Calculated properties

Formula; Case; Method; Remark; Isotropic ¹⁷O hyperfine constant a_iso [MHz]; Smallest-magnitude principal component of the oxygen-17 hyperfine interaction [MHz]; Principal value of A(¹⁷O) with the second-largest magnitude [MHz]; Oxygen-17 principal hyperfine parameter A of largest magnitude [MHz]
amorphous In-Ga-Zn oxide (In:Ga:Zn = 1:4:1); "O atom (neighbours Ga at 1.81 Å (which has 3 O), Ga at 1.88 Å (4 O), In at 2.19 Å (5 O); 2.78 Å from the defect) at an O vacancy (charge +1; the missing O was bonded to 3 Ga; nearest metals Ga at 1.7 Å, Ga at 2.1 Å, Ga at 2.4 Å, Ga at 3.4 Å and In at 3.6 Å)"; DFT (r2SCAN); "not checked against measurements; a learned potential made the glass; this form is never the stable one in HSE06"; -44.2; -30.3; -30.7; -71.6